r2SCAN meta-GGA predicts that polar orthorhombic (Pca21) ZrO2 with uncompensated vacancies on 3.12% of the O sites ((001) film at -2% biaxial strain, Zr32O62 cell, single domain, axis 1 the long one and 3 along the polarization as counted from fluorite) (remark: not checked against measurements) has a piezoelectric strain coefficient d33,f of a clamped thin film, normal to the film plane of -3.14 pm/V.
r²SCAN+rVV10 gives Ca-doped polar orthorhombic HfO2 (Pca2₁) with Ca on 3.12% of cation sites and charge-compensating vacancies on 1.56% of O sites ((111) thin film under +2% epitaxial strain, equal biaxial, one Hf31CaO63 SQS supercell, single-domain, Cartesian 1 along the longest lattice vector of the polar cell, 3 along +P with fluorite as the zero of polarization) (remark: not checked against measurements) a piezoelectric strain coefficient d33,f of a clamped thin film, normal to the film plane of -0.41 pm/V.
DFT-LDA predicts that cerium-doped Hf0.5Zr0.5O2 in the polar Pca2_1 phase, Ce on 6.25% of cation sites ((001) thin film under -2% epitaxial strain, equal biaxial, one Hf15Zr15Ce2O64 SQS supercell, single-domain, Cartesian 1 along the longest lattice vector of the polar cell, 3 along +P with fluorite as the zero of polarization) (remark: not checked against measurements) has a piezoelectric strain coefficient d33,f of a clamped thin film, normal to the film plane of -2.79 pm/V.
GGA-PBEsol gives wurtzite-type GaN with lutetium substituted on 33.3% of the cation sites (single-domain (0001) epitaxial film, -1% biaxial strain, alloy modeled by one Ga32Lu16N48 SQS) (remark: the same calculation in r2SCAN+rVV10 missed its lab check) a piezoelectric strain coefficient d33,f of a clamped thin film, normal to the film plane of 6.04 pm/V.